First-principles data

crystal	symmetry	theory	remark	total energy with respect to the face-centered cubic phase [meV atom⁻¹]
hcp Pt	P6_3/mmc	DFT-PBEsol	doubtful: it includes the strain energy of another functional's geometry	62.59